Computed values

[r2SCAN ΔSCF on r2SCAN+rVV10 geometries] Ru(0001) with 1 ML of H in fcc sites, C atom (in a molecule with no bond to the surface; bonded to 2 H, N and C; one of 2 alike) of intact adsorbed trimethyl(pyrrolidino)silane, surface concentration Γ = 0.99 nm⁻² (remark: not checked against measurements): initial-state part of the C 1s shift (relative to C bonded to 2 H, N and C in gaseous SiMe3(NC4H8), after adding the adsorbate-free surface's work function) = 0.57 eV
[G0W0@ωB97X-D3(BJ)//ωB97X-D3(BJ)] gaseous Pt(OH)(hfac), name: (hexafluoroacetylacetonato)(hydroxo)platinum (remark: not checked against measurements): binding energy of occupied level 13 (counted from the highest, with levels of like energy grouped) = 16.4 eV, binding energy of occupied level 14 (counted from the highest, with levels of like energy grouped) = 16.4 eV, binding energy of occupied level 15 (counted from the highest, with levels of like energy grouped) = 16.7 eV, binding energy of occupied level 16 (counted from the highest, with levels of like energy grouped) = 17.2 eV, binding energy of occupied level 17 (counted from the highest, with levels of like energy grouped) = 17.2 eV, binding energy of occupied level 18 (counted from the highest, with levels of like energy grouped) = 17.4 eV
[DFT-r2SCAN] m-HfO2, complex of substitutional S on the O site and a missing O atom, charge -2, on the O site with 3 Hf at 2.04 to 2.14 Å, atom: O with 4 Hf at 2.02 to 2.37 Å and 1 S at 2.54 Å, 2.5 Å from the defect: Bader charge of O (ground state) = -1.33 e, change in the Bader charge of O (from the perfect crystal) = 0.02 e
[HSE06 on r2SCAN geometries] amorphous In-Ga oxide (In:Ga = 1:1), In atom (bonded to 6 O; 3.18 Å from the defect) at interstitial H (charge -1; as H on metal; nearest metals In at 1.8 Å, In at 2.1 Å, Ga at 2.7 Å, In at 3.2 Å and Ga at 3.4 Å) (remark: such values missed their lab check, which had only other elements; a learned potential made the glass; usually not the lowest form at this charge; includes a lasting rearrangement of the glass): quadrupole coupling C_Q of ¹¹⁵In = 219 MHz
[DFT-r2SCAN] monoclinic ZrO2 in P2_1/c, no. 14, complex of substitutional F on the O site and substitutional La on the Zr site, net charge 0, at the O lattice position having 3 Zr atoms 2.05 to 2.16 Å away (remark: such values missed their lab check): initial-state O 1s binding-energy shift from the perfect crystal (one atom 2.2 Å from the defect's centre) = -0.18 eV, initial-state O 1s binding-energy shift from the perfect crystal (one atom 2.3 Å from the defect's centre) = -0.13 eV, initial-state O 1s binding-energy shift from the perfect crystal (one atom 2.4 Å from the defect's centre) = -0.34 eV, initial-state O 1s binding-energy shift from the perfect crystal (one atom 2.6 Å from the defect's centre) = -0.10 eV, initial-state O 1s binding-energy shift from the perfect crystal (one atom 3.0 Å from the defect's centre) = 0.06 eV, initial-state O 1s binding-energy shift from the perfect crystal (one atom 3.2 Å from the defect's centre) = 0.02 eV
[DFT-r2SCAN] amorphous Ga-Zn oxide (Ga:Zn = 1:2), O atom (bonded to 1 Ga and 3 Zn at 1.93 to 2.06 Å), defect-free, quenched sample 4 (remark: such values missed their lab check; a learned potential made the glass): quadrupole coupling C_Q of ¹⁷O = -1.94 MHz, field-gradient asymmetry η = 0.78
[LAK on r2SCAN geometries] a-InGaZnO4 at a low density of 4.75 g/cm³, O atom (bonded to 2 In and 1 Zn; 3.59 Å from the defect) at an O vacancy with one H 4.1 Å away (charge +1; as H on metal; the missing O was bonded to 2 Ga and 1 Zn; the metals nearest to the vacant site are Zn at 2.0 Å, Ga at 2.5 Å, Ga at 3.3 Å, In at 3.6 Å and In at 3.7 Å) (remark: such values missed their lab check; a learned potential made the glass; includes a lasting rearrangement of the glass): quadrupole coupling C_Q of ¹⁷O = 5.03 MHz
[PBEsol on HSE06 geometries] amorphous HfO2 film on amorphous SiO2, interstitial O (charge -2; 2.8 Å into the amorphous HfO2 from the interface; nearest its centre are O at 0.0 Å, Hf at 2.0 Å and Hf at 2.3 Å) in a stack (remark: atoms' shifts narrowly missed their lab check; one small model of the interface; includes a wider rearrangement of the stack; atoms move off their sites): initial-state Hf 4f binding-energy shift caused by the defect (one atom 2.6 Å from the defect's centre) = -0.39 eV, initial-state O 1s binding-energy shift caused by the defect (one atom 2.9 Å from the defect's centre) = -0.28 eV, initial-state O 1s binding-energy shift caused by the defect (one atom 3.0 Å from the defect's centre) = -0.40 eV, initial-state O 1s binding-energy shift caused by the defect (one atom 3.1 Å from the defect's centre, the lower in value of 2 sorts there) = -0.45 eV, initial-state O 1s binding-energy shift caused by the defect (one atom 3.1 Å from the defect's centre, the higher in value of 2 sorts there) = -0.22 eV, initial-state O 1s binding-energy shift caused by the defect (one atom 3.3 Å from the defect's centre, the 3rd highest in value of 3 sorts there) = -0.80 eV
[binary-encounter-Bethe (BEB) theory on G0W0 levels//ωB97X-D3(BJ)] gaseous Ir(EtCp)(C2H4)2, name: (ethylcyclopentadienyl)bis(ethylene)iridium (remark: not checked against measurements): total electron-impact ionization cross section at 50 eV = 36.9 Å², total electron-impact ionization cross section at 70 eV = 38.4 Å², total electron-impact ionization cross section at 100 eV = 36.9 Å², total electron-impact ionization cross section at 200 eV = 28.8 Å², total electron-impact ionization cross section at 500 eV = 16.7 Å², total electron-impact ionization cross section at 1000 eV = 10.1 Å²
[HSE06 ΔSCF] SiO2 on strained Si0.75Ge0.25(001) lattice-matched in plane to Si, Si atom (bonded to 3 Si at 2.34 to 2.36 Å and 1 Ge at 2.37 Å; 4.9 Å from the defect's centre; 7.6 Å into the Si0.75Ge0.25 from the interface) at interstitial H (charge +1; 6.8 Å into the Si0.75Ge0.25 from the interface) in a stack (remark: atoms' shifts narrowly missed their lab check; one small model of the interface; the alloy is an ordered stand-in; the frozen core made Si's shifts 12% too large in test molecules): core-level Si 2p binding-energy shift (relative to the mean line inside the Si0.75Ge0.25 without the defect) = 0.26 eV
[DFT-r2SCAN] 4H-SiC (P63mc) with S on 1.56% of the Si sites (7.6×10²⁰ cm⁻³), periodic array of neutral dopants, site beside 4 C (hexagonal), at the undoped r2SCAN lattice, site symmetry m, no spin-orbit coupling (remark: not checked against measurements; another form is close in energy, and other methods may prefer it): band velocity relative to the undoped band's (corrected for the array's band folding, conduction band, at the level that one electron per dopant would reach) = 1.03, spectral weight kept by the unfolded band (conduction band, at the level that one electron per dopant would reach) = 77 %, share of the band on S (conduction band, at the level that one electron per dopant would reach) = 2.9 %, share of the band on the replaced atom before doping (conduction band, at the level that one electron per dopant would reach) = 1.2 %
[RPBE on r2SCAN geometries] RuSi in Pm-3m, no. 221, Ni diffusion via vacancies, Ru-substitutional, in a pair with V_Ru, rich limits at Δμ_i = 0 or zero vacancy formation energy, whichever is reached first, without other compounds (remark: the same calculation in r2SCAN missed its lab check; an upper bound; diffusion in real samples may be far faster): activation energy of diffusion with equilibrium vacancies (Ru-rich) = 4.19 eV, activation energy of diffusion with equilibrium vacancies (Si-rich) = 3.72 eV
[DFT-r2SCAN] ordered Hf0.5Zr0.5O2 in Pc, no. 7, complex of substitutional C on the O site and substitutional Ta on the Hf site, polar orthorhombic phase, Hf and Zr in alternate (001) planes, charge -1, on the O site with 2 Hf at 2.12 to 2.24 Å and 2 Zr at 2.15 to 2.26 Å, atom: Ta with 1 C at 1.94 Å and 6 O at 2.00 to 2.29 Å, part of the defect: Bader charge of Ta (ground state) = 2.66 e
[r2SCAN+rVV10 with HSE06 band edges] 2H-MoTe2, substitutional Sr on the Mo site, growth conditions chosen to minimise the dopant's formation energy, chemical potentials of -4.04 eV (Sr) and -0.92 eV (Mo) referenced to the elements (remark: a lower state may be missing; not checked against measurements): formation energy with Fermi level at valence band top (charge -3) = 7.35 eV, formation energy with Fermi level at valence band top (charge -4) = 8.79 eV
[LAK on r2SCAN geometries] amorphous InGaZnO_x (In/Ga/Zn molar ratio 1/3/6), O atom (bonded to 2 Ga and 1 Zn; 2.64 Å from the defect) at an O vacancy holding one H (charge -1; as H on metal; the missing O was bonded to 1 Ga and 3 Zn; nearest metals Zn at 1.7 Å, Ga at 1.8 Å, Zn at 2.1 Å, Zn at 2.1 Å and Ga at 3.4 Å) (remark: such values missed their lab check; a learned potential made the glass; it may ionize in a larger cell; metals trap two of the electrons, and in HSE06 such forms are almost never as stable as charge +1): quadrupole coupling C_Q of ¹⁷O = 4.29 MHz
[RPBE//rev-vdW-DF2] the reaction Al(N(CH3)2)2(dmap)* → Al(N(CH3)2)2* + dmap* on Al-terminated NiAl(100), dmap: 1-dimethylamino-2-propoxide (remark: this method puts whole depositions too far uphill): reaction energy (each species adsorbed separately) = -0.41 eV
[PBEsol on rescaled r2SCAN geometries] Ru2Al3 in I4/mmm, no. 139, free-standing 0.44 nm thick (110) film, number of atomic layers N = 2 (remark: not checked against measurements): excess energy over the bulk crystal (0 K) = 0.913 eV/atom, excess energy per nominal surface area (0 K) = 2.36 J/m²
[r2SCAN+rVV10] amorphous La2Si2O7, reaction La-O + H2S → La-SH + H-O of one molecule with one La-O bond, at one 2.41 Å bond picked for a low transition state, with the attacked La bonded to 7 O, and the leaving O to 1 Si and 2 La at angles of 97° and 121° to the bond (remark: a learned potential made the glass): theoretical gap of the cell at Γ (before the molecule comes) = 4.59 eV, theoretical gap of the cell at Γ (with the molecule beside it, before it reacts) = 4.62 eV
[optB88-vdW on rev-vdW-DF2 geometries] bare Ag(111), ordered monolayer of the phosphonic acid C18H39O3P (R-PO(OH)2 → RPO3* + H2, R = octadecyl), 4.63 molecules per nm², 1 per cell (remark: this kind of calculation missed its lab check; such changes were mostly too negative; noisy by about 0.05 eV): change in work function on coating = 0.50 eV
[DFT (LDA)] ferroelectric orthorhombic HfO2 (space group Pca21) with 3.12% of the anion sites occupied by S, unclamped Hf32O62S2 supercell, homogeneous polarization inversion via centrosymmetric Pbcm, O shifting across the cation planes (remark: the same calculation in r2SCAN+rVV10 missed its lab check; real films switch at far lower fields): intrinsic coercive field from the path's steepest slope (forward) = 14.8 MV/cm, intrinsic coercive field from the path's steepest slope (backward) = 14.7 MV/cm
[rev-vdW-DF2] N2 on EtCp-precovered Rh(111) (1.9 EtCp/nm²), slab area 1.57 × 10⁻¹⁴ cm² per cell (remark: this method missed its lab check on clean surfaces; the clean surface's cell may differ in width): change in adsorption energy from the clean surface (positive if weaker) = 0.00 eV
[HSE06-D3(BJ)//r2SCAN+rVV10] InF3 (01-12), ligand transfer F* + Ga(NMe2)3 → NMe2* + GaF(NMe2)2, which hands NMe2 to a top In atom (originally bonded to 6 F), periodic surface cell, 1.17 nm² in area (remark: r2SCAN+rVV10 missed its lab check on barriers; a higher saddle may lie on the way; a lower path may exist; its electronic state is in doubt; the saddle may be that of another motion): reverse barrier (from an intermediate) = 0.94 eV
[r2SCAN+rVV10] α-cristobalite SiO2(101) with 4.9 single silanols per nm², band of the antisymmetric Ti-Cl stretch of Cl bonded to Ti (mixed with the bend of OH bonded to Hf and Ti; Hf-O stretch of OH bonded to Hf and Ti; the higher in wavenumber of 2 such; one mode per cell) at the reacting site after the step Hf-O-H* + TiCl4 → Hf-O-TiCl3* + HCl (earlier: HfCl4 binds at O-H and loses Cl as HCl, then H2O replaces the grafted group's Cl with OH, releasing HCl (three times)), 1.6 nm² cell (remark: not checked against measurements; the product may have lower forms): infrared intensity (per cell, field normal to the surface) = 150 km/mol
[binary-encounter-Bethe (BEB) theory on G0W0 levels//ωB97X-D3(BJ)] gaseous GeOI, name: iodooxogermanium (remark: not checked against measurements): electron-impact ionization rate coefficient (Maxwellian electrons, kT = 2 eV) = 3.6e-16 m³/s, electron-impact ionization rate coefficient (Maxwellian electrons, kT = 3 eV) = 2.9e-15 m³/s, electron-impact ionization rate coefficient (Maxwellian electrons, kT = 5 eV) = 1.7e-14 m³/s, electron-impact ionization rate coefficient (Maxwellian electrons, kT = 10 eV) = 8.2e-14 m³/s